{"compound": "a-InGaZnO4", "system": "O atom (neighbours Ga at 1.95 Å (which has 3 O), Ga at 1.96 Å (5 O), In at 2.06 Å (4 O); 2.37 Å from the defect) at an O vacancy (charge 0; the missing O was bonded to 2 In, 1 Ga and 1 Zn; nearest metals Ga at 1.4 Å, In at 2.0 Å, Zn at 2.5 Å, In at 2.7 Å and Zn at 3.2 Å)", "method": "LAK ΔSCF on r2SCAN geometries", "remark": "not checked against measurements; a learned potential made the glass", "E_B(O 1s) − ⟨E_B(O 1s, defect-free film)⟩ [eV]": -0.20}
{"compound": "(101) surface of α-cristobalite SiO2 with a single-silanol density of 4.9 nm⁻²", "system": "O atom (bonded to C and Al; accepting 2 H bonds from O) of intact adsorbed AlMe2(OiPr), 0.61 nm⁻² coverage", "method": "HSE06 ΔSCF on r2SCAN+rVV10 geometries", "remark": "not checked against measurements", "O 1s BE shift (ref. O bound to C and Al in DMAI vapor) [eV]": 0.07}
{"compound": "nitrided SiO2 on Si(110)", "system": "O atom (bonded to 2 Si at 1.62 to 1.66 Å with an angle of 135°; 0.2 Å into the amorphous SiO2 from the interface) in a stack", "method": "HSE06 ΔSCF", "remark": "atoms' shifts narrowly missed their lab check; one small model of the interface", "O 1s BE shift (reference: mean peak position inside the amorphous SiO2 film) [eV]": -0.96}